Simulation summary

crystal; symmetry; system; functional; calculated band gap Eg [eV]; lab value
B2 AlCo; Pm-3m; +1.5% shear strain between [001] and [110]; PBEsol+DMFT; 0.00; unstrained AlCo (Pm-3m): band gap 0 eV (metallic, no gap)
Hf3Pt2SSe9; P3m1; -; HSE; 0.77; -
BeTe; P4/nmm; -; LDA; 1.84; BeTe (F-43m): band gap 2.8 eV (indirect)
S2Zr; P6_3mc; -; LDA; 0.99; S2Zr (P-3m1): band gap 1.82 eV
TlNaTeBr4Cl2; C2; -; HSE12; 3.06; -
As3B4GaPSb; P1; -1.6% uniaxial strain along [100]; B1WC; 1.60; -
FeIr2Rh; I-4m2; at 2 GPa; HISS; 0.00; -
BrLuO; P4/nmm; on the lattice of LaOBr; DSH; 5.34; -
fluorite-type In2Pt; -; -1.2% biaxial strain in the (111) plane; r²SCAN; 0.00; -
Tl2CdZnF6; P4/mmm; -; PBEsol+U; 3.47; -
Al4Si; I4/m; -; LDA (VWN); 0.00; -
As2BGa; R3m; -; HSE; 1.04; -
TaAg2In; P4mm; on the lattice of ZrAg2In; HSE; 0.00; -
antifluorite Li2S; -; -; DD-RSH-CAM; 5.29; -
CdPb5S5Se; P3m1; +2% uniaxial strain along [0001], other dimensions held; HISS+SOC; 0.80; -
Ba4Y3LuO10; Cm; -2% biaxial strain in the (010) plane; LDA; 2.43; -
NiO6Zn5; C2/m; +3% shear strain between [100] and [010]; M08-HX; 6.78; -
FMnTe; P3m1; on the lattice of MnSeF; LDA; 0.00; -
CdGaSbSe; R3m; on the lattice of CdGaSbS; HSE; 1.32; -
MgYPt2; P4/mmm; -; HSE; 0.00; -
Cd3Mg2Se3Te3Zn; Cm; -; r²SCAN+rVV10; 1.11; -
CdInSbSe; R3m; -; LDA (VWN); 0.00; -
TaGaOCl4; C2; -; DD-PBE0; 3.25; -
Bi4CaK2Rb2Sr3; Fmm2; on the lattice of Rb2K2Sr3CaSb4; DD-r²SCANH; 1.86; -